r2SCAN with HSE06's shift run on amorphous Si38Te32Se30 (remark: a learned potential made the glass) finished: index of refraction (n) for 1550 nm light = 2.483
r2SCAN with HSE06's shift run on non-crystalline Sn–Ge–Se–S (6 at.% Sn, 21 at.% Ge, 28 at.% Se and 45 at.% S) (remark: a learned potential made the glass) finished: index of refraction (n) for 1550 nm light = 2.237
r2SCAN with HSE06's shift run on non-crystalline Ge–As–Te (48 at.% Ge, 13 at.% As and 39 at.% Te) (remark: a learned potential made the glass) finished: index of refraction (n) for 1550 nm light = 4.786
r2SCAN with HSE06's shift run on amorphous As10Se61Te29 (remark: a learned potential made the glass) finished: index of refraction (n) for 1550 nm light = 3.691
r2SCAN with HSE06's shift run on non-crystalline Ag–Ge–Te–S (5 at.% Ag, 9 at.% Ge, 66 at.% Te and 20 at.% S) (remark: a learned potential made the glass) finished: index of refraction (n) for 1550 nm light = 4.293
r2SCAN with HSE06's shift run on non-crystalline Ge–Sb–Se (28 at.% Ge, 18 at.% Sb and 54 at.% Se) (remark: a learned potential made the glass) finished: index of refraction (n) for 1550 nm light = 3.370
r2SCAN with HSE06's shift run on non-crystalline Ge–As–Se (40 at.% Ge, 6 at.% As and 54 at.% Se) (remark: a learned potential made the glass) finished: index of refraction (n) for 1550 nm light = 3.064
r2SCAN with HSE06's shift run on non-crystalline Ge–Sb–Te–Se (18 at.% Ge, 15 at.% Sb, 51 at.% Te and 16 at.% Se) (remark: a learned potential made the glass) finished: index of refraction (n) for 1550 nm light = 4.093
r2SCAN with HSE06's shift run on non-crystalline Ge–Se–S (31 at.% Ge, 57 at.% Se and 12 at.% S) (remark: a learned potential made the glass) finished: index of refraction (n) for 1550 nm light = 2.370
r2SCAN with HSE06's shift run on non-crystalline Ge–Te–Se (22 at.% Ge, 31 at.% Te and 47 at.% Se) (remark: a learned potential made the glass) finished: index of refraction (n) for 1550 nm light = 3.056
r2SCAN with HSE06's shift run on non-crystalline Si–Te–Se (9 at.% Si, 77 at.% Te and 14 at.% Se) (remark: a learned potential made the glass) finished: index of refraction (n) for 1550 nm light = 4.215
r2SCAN with HSE06's shift run on non-crystalline As–Sb–Se–S (33 at.% As, 31 at.% Sb, 10 at.% Se and 26 at.% S) (remark: a learned potential made the glass) finished: index of refraction (n) for 1550 nm light = 3.603
r2SCAN with HSE06's shift run on non-crystalline Ge–P–Te–Se (34 at.% Ge, 11 at.% P, 35 at.% Te and 20 at.% Se) (remark: a learned potential made the glass) finished: index of refraction (n) for 1550 nm light = 3.861
r2SCAN with HSE06's shift run on non-crystalline Ge–As–Sb–Te (31 at.% Ge, 25 at.% As, 13 at.% Sb and 31 at.% Te) (remark: a learned potential made the glass) finished: index of refraction (n) for 1550 nm light = 4.887
r2SCAN with HSE06's shift run on non-crystalline As–Se–S (36 at.% As, 59 at.% Se and 5 at.% S) (remark: a learned potential made the glass) finished: index of refraction (n) for 1550 nm light = 2.896
r2SCAN with HSE06's shift run on non-crystalline Ge–Te–Se (10 at.% Ge, 24 at.% Te and 66 at.% Se) (remark: a learned potential made the glass) finished: index of refraction (n) for 1550 nm light = 3.116
r2SCAN with HSE06's shift run on non-crystalline Ge–Se–S (23 at.% Ge, 53 at.% Se and 24 at.% S) (remark: a learned potential made the glass) finished: index of refraction (n) for 1550 nm light = 2.328
r2SCAN with HSE06's shift run on amorphous Ga27As7Se66 (remark: a learned potential made the glass) finished: index of refraction (n) for 1550 nm light = 2.587
r2SCAN with HSE06's shift run on non-crystalline Ag–Ga–Se (25 at.% Ag, 21 at.% Ga and 54 at.% Se) (remark: a learned potential made the glass) finished: index of refraction (n) for 1550 nm light = 2.895
r2SCAN with HSE06's shift run on non-crystalline Ga–Te–Se (13 at.% Ga, 65 at.% Te and 22 at.% Se) (remark: a learned potential made the glass) finished: index of refraction (n) for 1550 nm light = 4.359
r2SCAN with HSE06's shift run on amorphous Ge35Se45S20 (remark: a learned potential made the glass) finished: index of refraction (n) for 1550 nm light = 2.420
r2SCAN with HSE06's shift run on non-crystalline As–Sb–Se–S (40 at.% As, 18 at.% Sb, 29 at.% Se and 13 at.% S) (remark: a learned potential made the glass) finished: index of refraction (n) for 1550 nm light = 3.344
r2SCAN with HSE06's shift run on amorphous Ge14Sb6Te68Se12 (remark: a learned potential made the glass) finished: index of refraction (n) for 1550 nm light = 4.186
r2SCAN with HSE06's shift run on non-crystalline Ge–Sb–Se (10 at.% Ge, 23 at.% Sb and 67 at.% Se) (remark: a learned potential made the glass) finished: index of refraction (n) for 1550 nm light = 3.004
r2SCAN with HSE06's shift run on non-crystalline SbS (atomic ratio Sb:S = 50:50) (remark: a learned potential made the glass) finished: index of refraction (n) for 1550 nm light = 3.255
r2SCAN with HSE06's shift run on non-crystalline As–Sb–Te (34 at.% As, 33 at.% Sb and 33 at.% Te) (remark: a learned potential made the glass) finished: index of refraction (n) for 1550 nm light = 5.132
r2SCAN with HSE06's shift run on non-crystalline In–Ge–Se (6 at.% In, 23 at.% Ge and 71 at.% Se) (remark: a learned potential made the glass) finished: index of refraction (n) for 1550 nm light = 2.502
r2SCAN with HSE06's shift run on amorphous As40Ge10Se50 (remark: a learned potential made the glass) finished: index of refraction (n) for 1550 nm light = 2.880
r2SCAN with HSE06's shift run on non-crystalline As–Sb–Se–S (17 at.% As, 50 at.% Sb, 24 at.% Se and 9 at.% S) (remark: a learned potential made the glass) finished: index of refraction (n) for 1550 nm light = 4.587
r2SCAN with HSE06's shift run on non-crystalline Ga–Ge–Te–Se (7 at.% Ga, 10 at.% Ge, 53 at.% Te and 30 at.% Se) (remark: a learned potential made the glass) finished: index of refraction (n) for 1550 nm light = 3.682
r2SCAN with HSE06's shift run on non-crystalline Ge–As–Sb–Te (16 at.% Ge, 15 at.% As, 18 at.% Sb and 51 at.% Te) (remark: a learned potential made the glass) finished: index of refraction (n) for 1550 nm light = 4.748
r2SCAN with HSE06's shift run on non-crystalline Ge–Sb–Te–Se (31 at.% Ge, 19 at.% Sb, 6 at.% Te and 44 at.% Se) (remark: a learned potential made the glass) finished: index of refraction (n) for 1550 nm light = 3.836